{"compound": "monoclinic hafnium oxide", "system": "complex formed by S replacing O and Sr replacing Hf", "method": "HSE06", "remark": "the host may rearrange around Sr_Hf(0)", "binding energy (positive if they attract) (between neutral defects) [eV]": 3.32}